ZrTi4Nb3N8 [No. 160], +3% uniaxial deformation along [0001], cell otherwise fixed | r2SCAN meta-GGA | DOS near EF (about ±0.4 eV): 0.422 states/eV per atom | strain energy: 13.31 meV atom⁻¹ | uniaxial stress σ (positive in tension): 13.37 GPa
Ti3MoAl8 [Amm2] | TPSS | DOS near EF (about ±0.4 eV): 0.547 states/eV per atom
MnFe2Pd4Ni5 [No. 25] | DFT (PBEsol) | DOS near EF (about ±0.4 eV): 0.868 states/eV per atom | spin polarization ratio near the Fermi energy: -40.72 % | largest on-site spin moment: 3.403 Bohr magnetons
HfNbTi2O8 [Pmmm], +2% biaxial strain in the (001) plane, other dimensions held | DFT (PBEsol) | DOS near EF (about ±0.4 eV): 0.445 states/eV per atom | strain energy: 15.72 meV atom⁻¹ | half-trace of the in-plane stress tensor (compression negative): 11.10 GPa
TiTa2NbO8 [No. 71], +3% uniaxial deformation along [100], cell otherwise fixed | DFT (PBEsol) | DOS near EF (about ±0.4 eV): 0.594 states/eV per atom | strain energy: 10.15 meV atom⁻¹ | uniaxial stress σ (positive in tension): 9.688 GPa
CaMgTe2Se8 [No. 82], at 2 gigapascals | DFT (PBEsol) | DOS near EF (about ±0.4 eV): 0.447 states/eV per atom
WTi3S3Se5 [No. 6] | optB86b-vdW | DOS near EF (about ±0.4 eV): 0.528 states/eV per atom
HfNbC2 [No. 227] | r2SCAN meta-GGA | DOS near EF (about ±0.4 eV): 0.287 states/eV per atom
Mn5Si3 [No. 193], (0001) plane strained biaxially by -3% | r2SCAN meta-GGA | DOS near EF (about ±0.4 eV): 0.939 states/eV per atom | strain energy: 35.75 meV atom⁻¹ | half-trace of the in-plane stress tensor (compression negative): -17.49 GPa
HfMn6Sn4Ge2 [P6/mmm] | SCAN | DOS near EF (about ±0.4 eV): 0.463 states/eV per atom | spin polarization ratio near the Fermi energy: -12.30 % | largest on-site spin moment: 2.587 Bohr magnetons
Pt4Ni4Pd3Si5 [No. 6], applied [010]–[001] shear of +0.75% | r2SCAN meta-GGA | DOS near EF (about ±0.4 eV): 0.456 states/eV per atom
Mg14VGa [No. 38] | DFT (PBEsol) | DOS near EF (about ±0.4 eV): 0.502 states/eV per atom | spin polarization ratio near the Fermi energy: 9.09 % | largest on-site spin moment: 2.448 Bohr magnetons